{"formula": "rock-salt NiO (110)", "case": "slab thickness = 5.7 Å", "xc": "rev-vdW-DF2", "remark": "doubtful", "calculated E_gap [eV]": 0.00, "experimental value": "bulk NiO (rock salt, Fm-3m): band gap = 3.7 eV"}
{"formula": "zirconium molybdenum tungsten oxide (Zr2MoWO10)", "sg": "Cm, No. 8", "xc": "r²SCAN", "volume [Å³ per atom]": 13.6}
{"formula": "γ-In2S3", "sg": "P-3m1", "case": "sheet, 1 layer", "xc": "HSE06@PBE", "calculated direct band gap [eV]": 2.021, "experimental value": "bulk In2S3 (β, I41/amd): smallest direct gap = 2.03 eV (300 K, optical)"}
{"formula": "tantalum niobium vanadium nitride (Ta2NbV3N6)", "sg": "P-6, No. 174", "xc": "PET-OMat-S (machine-learned potential)", "Hill shear modulus [GPa]": 157.1, "isotropic Young's modulus in the Voigt–Reuss–Hill (VRH) scheme [GPa]": 400.6, "elastic tensor component C11 [GPa]": 471.2, "elastic tensor component C12 [GPa]": 222.5, "elastic tensor component C13 [GPa]": 166.8, "elastic tensor component C33 [GPa]": 624.4}